## orthorhombic C8H16B2CaN4 [Ccce, no. 68]
r2SCAN+rVV10 results
remark: has imaginary modes
minimum phonon frequency (negative if imaginary): -123 1/cm
high-frequency edge of the phonon DOS: 3191 1/cm